A neutral Si vacancy (next to 1 C) in GeSiCSn [P3m1] (32-atom cell) was studied in PBE (remark: doubtful), where its total magnetization of the cell equals 0.320 μ_B and its largest on-site spin moment equals 0.248 μ_B.
Within r2SCAN+D3(BJ)-ATM, Cd substituting for Na (site 1 of 2) in Na3PaF8 [I4/mmm] (1 in 6) is found to have a total magnetization of the cell of 1 μ_B and a largest on-site spin moment of 0.420 μ_B.